Computed values

WC run on Na1 O2 P1 Pt1 S2 (No. 46) (remark: doubtful) finished: electron band mass = 1.27 m_0
DFT (PBEsol) run on Hg1 Pb2 S2 Se1 (No. 164) finished: electron band mass = 0.22 m_0
r2SCAN meta-GGA run on Ag1 Bi1 Br2 S1 (No. 63) finished: electron band mass = 0.34 m_0
AM05 run on Ga1 Lu2 N5 Y2 (No. 166) (remark: doubtful: the gap is so narrow that the bands may be inverted) finished: electron band mass = 0.23 m_0
r2SCAN+SOC run on Na2SnH6 (Fm-3m) finished: electron band mass = 0.33 m_0
r2SCAN meta-GGA run on Ba2 O3 Sr1 (No. 164) finished: electron band mass = 0.52 m_0
r2SCAN meta-GGA run on S5 Sn1 Sr4 (No. 166) finished: electron band mass = 0.43 m_0
r2SCAN meta-GGA run on Au1 F6 Gd1 (No. 148) (remark: doubtful: it relaxed to a cell whose proportions differ from the given one's by over 8%) finished: electron band mass = 1.45 m_0
DFT (PBEsol) run on Hg2 Mg1 S3 (No. 36) finished: electron band mass = 0.11 m_0
r2SCAN meta-GGA run on Ba1 O3 Pd1 (No. 186) finished: electron band mass = 1.47 m_0
DFT-LDA run on In2Ga3AlP6 (P-4m2) finished: electron band mass = 0.10 m_0
HISS run on ordered Cd0.6Hg0.4Se0.2Te0.8 (No. 160) finished: electron band mass = 0.07 m_0
vdW-DF-cx run on As1 Cl5 Cs2 (No. 107) finished: electron band mass = 1.47 m_0
DFT (PBEsol) run on Ga2Al3P3As2 (R3m) finished: electron band mass = 0.35 m_0
r2SCAN+rVV10 run on In2 Mg1 S4 Sn1 (No. 121) (remark: doubtful: the gap is so narrow that the bands may be inverted) finished: electron band mass = 0.29 m_0
HISS run on BeSiAs2 (Pna21) finished: electron band mass = 0.31 m_0